{"formula": "Ba₆RhPd₂Pt", "sg": "#146", "xc": "r2SCAN meta-GGA", "product of resistivity and electron mean free path along the least favourable axis [×10⁻¹⁶ Ω m²]": 44.6}
{"formula": "Hf₃Mn₂Al", "sg": "#123", "xc": "r2SCAN meta-GGA", "product of resistivity and electron mean free path along the least favourable axis [×10⁻¹⁶ Ω m²]": 41.2}
{"formula": "HfTiRh", "sg": "P4/nmm", "xc": "r2SCAN meta-GGA", "product of resistivity and electron mean free path along the least favourable axis [×10⁻¹⁶ Ω m²]": 21.6}
{"formula": "Fr₂CrAs₂", "sg": "#72", "xc": "r²SCAN+rVV10", "product of resistivity and electron mean free path along the least favourable axis [×10⁻¹⁶ Ω m²]": 206, "transport spin polarization P_t [%]": 100}
{"formula": "VRhPt₂", "sg": "#38", "xc": "r2SCAN meta-GGA", "product of resistivity and electron mean free path along the least favourable axis [×10⁻¹⁶ Ω m²]": 19.4, "transport spin polarization P_t [%]": 42}
{"formula": "Pt₃Ge", "sg": "#74", "xc": "r2SCAN meta-GGA", "product of resistivity and electron mean free path along the least favourable axis [×10⁻¹⁶ Ω m²]": 61.0}
{"formula": "YZrSb₂", "sg": "#166", "xc": "r²SCAN+rVV10", "product of resistivity and electron mean free path along the least favourable axis [×10⁻¹⁶ Ω m²]": 19.3}
{"formula": "UFe₄Al₈", "sg": "#139", "xc": "r2SCAN meta-GGA", "product of resistivity and electron mean free path along the least favourable axis [×10⁻¹⁶ Ω m²]": 23.4, "transport spin polarization P_t [%]": -1}
{"formula": "HoNi4As2", "sg": "P42/mnm", "xc": "r2SCAN meta-GGA", "product of resistivity and electron mean free path along the least favourable axis [×10⁻¹⁶ Ω m²]": 23.5}
{"formula": "ScRh₃", "sg": "#194", "xc": "r2SCAN meta-GGA", "product of resistivity and electron mean free path along the least favourable axis [×10⁻¹⁶ Ω m²]": 10.6}
{"formula": "CaAg₅Zn₂", "sg": "#71", "xc": "r2SCAN meta-GGA", "product of resistivity and electron mean free path along the least favourable axis [×10⁻¹⁶ Ω m²]": 14.7}
{"formula": "La5Al2Se2", "sg": "Cmce", "xc": "r²SCAN+rVV10", "product of resistivity and electron mean free path along the least favourable axis [×10⁻¹⁶ Ω m²]": 31.3, "transport spin polarization P_t [%]": 0.0}
{"formula": "Ba2Au3In2", "sg": "C2/m", "xc": "r2SCAN meta-GGA", "product of resistivity and electron mean free path along the least favourable axis [×10⁻¹⁶ Ω m²]": 69.6}
{"formula": "CaAg2Ge", "sg": "Cm", "xc": "r2SCAN meta-GGA", "product of resistivity and electron mean free path along the least favourable axis [×10⁻¹⁶ Ω m²]": 39.4}
{"formula": "Y₃RhPt₂GaSn₂", "sg": "#38", "xc": "r2SCAN meta-GGA", "product of resistivity and electron mean free path along the least favourable axis [×10⁻¹⁶ Ω m²]": 29.5}
{"formula": "HoRu4B4", "sg": "I41/acd", "xc": "r2SCAN meta-GGA", "product of resistivity and electron mean free path along the least favourable axis [×10⁻¹⁶ Ω m²]": 24.8}